DFT results

Crystal & System & Functional & Remark & Equilibrium charge state over the entire bandgap of amorphous InGaZn$_{4}$O$_{7}$ [e] \\
\hline
Ta on Hf's site near the interface of amorphous HfO2 on amorphous InGaZn4O7 & 0.8 Å into the amorphous HfO2 from interface 1, at a site bonded to 5 O & TASK & one site in one model; shallow levels aren't counted; includes a wider rearrangement of the stack & 1 \\